Computed values

DFT-r2SCAN run on CuAu-ordered GaAlAs2 (P-4m2), -1.5% biaxial strain in the (100) plane (remark: without LO-TO splitting) finished: highest optical phonon frequency at Γ = 383 cm^-1
DFT (LDA) run on tetragonal zinc thallium selenide ZnTl2Se4 (I-42m) (remark: without LO-TO splitting) finished: highest optical phonon frequency at Γ = 213 cm^-1
HSE12 run on monoclinic sodium gallium arsenide NaGaAs (C2/m), 3 GPa (remark: without LO-TO splitting) finished: highest optical phonon frequency at Γ = 285 cm^-1
DFT-r2SCAN run on cubic perovskite CaNbO3 (remark: without LO-TO splitting) finished: highest optical phonon frequency at Γ = 654 cm^-1